Simulation summary

orthorhombic Y2TiO5 (Pnma) | r2SCAN meta-GGA | first-order pressure coefficient of the electronic gap: 10.7 meV/GPa | calculated band gap volume deformation potential: -1.57 eV | calculated V(∂E_g^dir/∂V): -1.45 eV | bulk modulus: 147 GPa
rubidium yttrium fluoride Rb₃YF₆ (Fm3̄m) | r2SCAN meta-GGA | first-order pressure coefficient of the electronic gap: 61.3 meV/GPa | calculated band gap volume deformation potential: -1.98 eV | calculated V(∂E_g^dir/∂V): -2.13 eV | bulk modulus: 32.4 GPa
CaGe3S4 (Cmcm) | r2SCAN meta-GGA | first-order pressure coefficient of the electronic gap: -87.5 meV/GPa | calculated band gap volume deformation potential: 3.18 eV | calculated V(∂E_g^dir/∂V): 3.18 eV | bulk modulus: 36.4 GPa
SrIrF₆·2H₂O (P2₁/c) | r2SCAN meta-GGA | first-order pressure coefficient of the electronic gap: 8.7 meV/GPa | calculated band gap volume deformation potential: -0.21 eV | calculated V(∂E_g^dir/∂V): -0.21 eV | d ln M/d ln V: 0.03 | bulk modulus: 24.5 GPa
Cs2AuIF8 (Immm) | r2SCAN meta-GGA | first-order pressure coefficient of the electronic gap: -46.3 meV/GPa | calculated band gap volume deformation potential: 0.94 eV | calculated V(∂E_g^dir/∂V): 0.81 eV | bulk modulus: 20.2 GPa
CsY(BH4)4 (I41/a) | r2SCAN meta-GGA | first-order pressure coefficient of the electronic gap: -141 meV/GPa | calculated band gap volume deformation potential: 1.18 eV | calculated V(∂E_g^dir/∂V): 1.10 eV | bulk modulus: 8.3 GPa
H₁₂N₈NiO₆ (P3̄c1) | r²SCAN+rVV10 | first-order pressure coefficient of the electronic gap: -171 meV/GPa | calculated band gap volume deformation potential: 7.45 eV | calculated V(∂E_g^dir/∂V): 7.56 eV | d ln M/d ln V: -0.03 | bulk modulus: 43.7 GPa
CsSbSe₂ (P2₁/c) | r²SCAN+rVV10 | first-order pressure coefficient of the electronic gap: 19.6 meV/GPa | calculated band gap volume deformation potential: -0.35 eV | calculated V(∂E_g^dir/∂V): -1.68 eV | bulk modulus: 17.7 GPa